Calculated properties

We ran r2SCAN+rVV10 with HSE06 band edges on the point defect As_i in zinc-blende indium phosphide (at the chemical-potential limit giving the lowest formation energy, Δμ(As) = -0.02 eV (elemental reference)) (remark: a lower state may be missing; not checked against measurements) and found that its formation energy with Fermi level at valence band top (charge -1) is 4.65 eV and its formation energy with Fermi level at valence band top (charge -2) is 6.93 eV.
When the point defect Si_i in InAl7N8 (space group #8) (ordered alloy, Si chemical potential of -2.71 eV with respect to elemental silicon) is calculated with r2SCAN with HSE06 band edges (remark: a lower state may be missing; not converged with the cell's size; not checked against measurements), the formation energy with Fermi level at valence band top (charge +1) is 7.87 eV, the formation energy with Fermi level at valence band top (charge 0) is 10.72 eV, the formation energy with Fermi level at valence band top (charge -1) is 14.26 eV and the formation energy with Fermi level at valence band top (charge -2) is 18.57 eV.
We ran r2SCAN with HSE06 band edges on Ir on C's site in 4H-SiC (space group P63mc) (on the 2a site with 4 Si neighbours at a mean 1.89 Å, in the growth that favours it most, with chemical potentials relative to the elements of -0.87 eV for Ir and 0 eV for C) (remark: not converged with the cell's size; not checked against measurements) and found that its formation energy with Fermi level at valence band top (charge +1) is 3.12 eV and its formation energy with Fermi level at valence band top (charge -1) is 8.46 eV.
We ran r2SCAN with HSE06 band edges on Sb on As's site in CuAu-ordered GaAlAs2 (space group P-4m2) (an ordered alloy, in the growth that favours it most, with chemical potentials relative to the elements of 0 eV for Sb and -0.43 eV for As) (remark: not checked against measurements) and found that its formation energy with Fermi level at valence band top (charge 0) is 0.39 eV and its formation energy with Fermi level in mid gap is 0.39 eV.
We ran r2SCAN with HSE06 band edges on interstitial Na in wurtzite ZnO (space group P63mc) (in the growth that favours it most, with chemical potentials relative to the elements of -0.66 eV for Na) (remark: a lower state may be missing; not checked against measurements) and found that its formation energy with Fermi level at valence band top (charge +1) is -0.76 eV and its formation energy with Fermi level in mid gap is 0.51 eV.
We ran r2SCAN with HSE06 band edges on interstitial P in HfZrO4 (space group Cmmm) (in the growth that favours it most, with chemical potentials relative to the elements of 0 eV for P) (remark: a lower state may be missing; not checked against measurements) and found that its formation energy with Fermi level at valence band top (charge -5) is 25.50 eV and its formation energy with Fermi level in mid gap is 1.38 eV.
We ran r2SCAN with HSE06 band edges on the point defect Ti_Ta in LiNbO3-type lithium tantalate (dopant-favourable growth limit, (Δμ_Ti, Δμ_Ta) = (-7.8, -8.36) eV with respect to the elements) (remark: not checked against measurements) and found that its formation energy with Fermi level at valence band top (charge +3) is -1.46 eV, its formation energy with Fermi level at valence band top (charge +2) is -0.45 eV, its formation energy with Fermi level at valence band top (charge -1) is 3.03 eV, its formation energy with Fermi level at valence band top (charge -2) is 7.92 eV and its formation energy with Fermi level in mid gap is 0.31 eV.
When the point defect H_O in dysprosia (space group #206) (dopant-favourable growth limit, (Δμ_H, Δμ_O) = (-1.18, -6.32) eV with respect to the elements) is calculated with r2SCAN with HSE06 band edges (remark: the guest's 4f shell is frozen; not checked against measurements), the formation energy with Fermi level at valence band top (charge +1) is -3.89 eV, the formation energy with Fermi level at valence band top (charge -1) is 5.92 eV and the formation energy with Fermi level in mid gap is -1.16 eV.
We ran r2SCAN with HSE06 band edges on the point defect Pb_Ge in tetragonal germania (dopant-favourable growth limit, (Δμ_Pb, Δμ_Ge) = (-1.68, -3.25) eV with respect to the elements) (remark: not checked against measurements) and found that its formation energy with Fermi level at valence band top (charge 0) is 2.50 eV and its formation energy with Fermi level in mid gap is 2.50 eV.
We ran r2SCAN with HSE06 band edges on As on N's site in BN (space group F-43m) (in the growth that favours it most, with chemical potentials relative to the elements of 0 eV for As and -2.39 eV for N) (remark: not converged with the cell's size; not checked against measurements) and found that its formation energy with Fermi level at valence band top (charge +2) is 6.24 eV, its formation energy with Fermi level at valence band top (charge +1) is 6.57 eV, its formation energy with Fermi level at valence band top (charge 0) is 7.65 eV and its formation energy with Fermi level in mid gap is 7.65 eV.
When the point defect Hf_Ge in α-germanium selenide (dopant-favourable growth limit, (Δμ_Hf, Δμ_Ge) = (-3.73, 0) eV with respect to the elements) is calculated with r2SCAN+rVV10 with HSE06 band edges (remark: not checked against measurements), the formation energy with Fermi level at valence band top (charge +2) is 1.35 eV, the formation energy with Fermi level at valence band top (charge +1) is 2.12 eV and the formation energy with Fermi level in mid gap is 2.71 eV.
When the point defect Er_Si in sinoite (disilicon dinitride oxide) (dopant-favourable growth limit, (Δμ_Er, Δμ_Si) = (-4.05, -1.6) eV with respect to the elements) is calculated with r2SCAN with HSE06 band edges (remark: not converged with the cell's size; an unsure finite-size correction; the guest's 4f shell is frozen; not checked against measurements), the formation energy with Fermi level at valence band top (charge +3) is 4.31 eV.
We ran r2SCAN with HSE06 band edges on C on O's site in rhombohedral YOF (space group R-3m) (in the growth that favours it most, with chemical potentials relative to the elements of -0.14 eV for C and -5.94 eV for O) (remark: not checked against measurements) and found that its formation energy with Fermi level at valence band top (charge +3) is -5.26 eV, its formation energy with Fermi level at valence band top (charge +2) is -2.78 eV, its formation energy with Fermi level at valence band top (charge +1) is 0.45 eV, its formation energy with Fermi level at valence band top (charge 0) is 3.89 eV, its formation energy with Fermi level at valence band top (charge -1) is 7.45 eV and its formation energy with Fermi level at valence band top (charge -2) is 11.74 eV.
When the point defect Ta_La in hexagonal lanthana (space group #164) (dopant-favourable growth limit, (Δμ_Ta, Δμ_La) = (0, -1.69) eV with respect to the elements) is calculated with r2SCAN with HSE06 band edges (remark: not checked against measurements), the formation energy with Fermi level at valence band top (charge -4) is 21.44 eV and the formation energy with Fermi level in mid gap is -0.61 eV.
When the point defect Li_Ti in rutile (titanium dioxide) (dopant-favourable growth limit, (Δμ_Li, Δμ_Ti) = (-3.1, -7.76) eV with respect to the elements) is calculated with r2SCAN with HSE06 band edges (remark: not checked against measurements), the formation energy with Fermi level at valence band top (charge +1) is 4.07 eV, the formation energy with Fermi level at valence band top (charge 0) is 4.53 eV, the formation energy with Fermi level at valence band top (charge -3) is 6.32 eV and the formation energy with Fermi level in mid gap is 1.25 eV.
We ran r2SCAN with HSE06 band edges on the point defect Fe_Cu in cuprite (copper(I) oxide) (dopant-favourable growth limit, (Δμ_Fe, Δμ_Cu) = (-1.89, 0) eV with respect to the elements) (remark: not checked against measurements) and found that its formation energy with Fermi level at valence band top (charge +1) is 1.06 eV, its formation energy with Fermi level at valence band top (charge 0) is 2.13 eV and its formation energy with Fermi level in mid gap is 2.07 eV.
We ran r2SCAN with HSE06 band edges on the point defect Si_O in ferroelectric lithium niobate (space group #161) (dopant-favourable growth limit, (Δμ_Si, Δμ_O) = (-1.95, -3.56) eV with respect to the elements) (remark: an unsure finite-size correction; not checked against measurements) and found that its formation energy with Fermi level at valence band top (charge +6) is -18.49 eV and its formation energy with Fermi level in mid gap is -3.40 eV.
We ran r2SCAN with HSE06 band edges on the point defect Fe_i in wurtzite indium nitride (with Δμ_Fe = -0.05 eV relative to the elemental phase) (remark: an unsure finite-size correction; a lower state may be missing; the defect may not keep this charge in a larger cell; not checked against measurements) and found that its formation energy with Fermi level at valence band top (charge +4) is 0.71 eV.
When the point defect O_i in In4AsP3 (space group #215) (ordered alloy, under the most favorable growth conditions for the defect, Δμ_O = -3.27 eV relative to the elemental phase) is calculated with r2SCAN+rVV10 with HSE06 band edges (remark: a lower state may be missing; not checked against measurements), the formation energy with Fermi level at valence band top (charge +2) is 2.55 eV, the formation energy with Fermi level at valence band top (charge 0) is 1.90 eV, the formation energy with Fermi level at valence band top (charge -2) is 4.29 eV and the formation energy with Fermi level in mid gap is 1.90 eV.
We ran r2SCAN with HSE06 band edges on the point defect Ta_Si in β-silicon nitride (dopant-favourable growth limit, (Δμ_Ta, Δμ_Si) = (-1.67, -1.6) eV with respect to the elements) (remark: an unsure finite-size correction; not checked against measurements) and found that its formation energy with Fermi level at valence band top (charge -4) is 22.78 eV and its formation energy with Fermi level at valence band top (charge -5) is 28.97 eV.
When the point defect Cr_i in tetragonal PTO (space group #99) (at the chemical-potential limit giving the lowest formation energy, Δμ(Cr) = -2.1 eV (elemental reference)) is calculated with r2SCAN with HSE06 band edges (remark: a lower state may be missing; the defect may not keep this charge in a larger cell; an unsure finite-size correction; not checked against measurements), the formation energy with Fermi level at valence band top (charge +6) is -2.20 eV.
We ran r2SCAN with HSE06 band edges + a polaron self-interaction correction on the point defect Gd_Ga in alpha-gallium(III) oxide (space group #167) (dopant-favourable growth limit, (Δμ_Gd, Δμ_Ga) = (-4.96, -0.17) eV with respect to the elements) (remark: the guest's 4f shell is frozen; not checked against measurements) and found that its formation energy with Fermi level at valence band top (charge +1) is 1.33 eV.
When interstitial Fe in α-Al2O3 (space group R-3c) (in the growth that favours it most, with chemical potentials relative to the elements of 0 eV for Fe) is calculated with r2SCAN with HSE06 band edges (remark: a lower state may be missing; not checked against measurements), the formation energy with Fermi level at valence band top (charge +2) is -2.62 eV, the formation energy with Fermi level at valence band top (charge +1) is 2.33 eV, the formation energy with Fermi level at valence band top (charge 0) is 8.86 eV, the formation energy with Fermi level at valence band top (charge -1) is 17.16 eV, the formation energy with Fermi level at valence band top (charge -2) is 24.16 eV and the formation energy with Fermi level at valence band top (charge -3) is 32.74 eV.
When La on Mo's site in 2H-MoSe2 (space group P63/mmc) (in the growth that favours it most, with chemical potentials relative to the elements of -5.51 eV for La and -1.67 eV for Mo) is calculated with r2SCAN+rVV10 with HSE06 band edges (remark: the defect may not keep this charge in a larger cell; not checked against measurements), the formation energy with Fermi level at valence band top (charge +1) is 5.50 eV.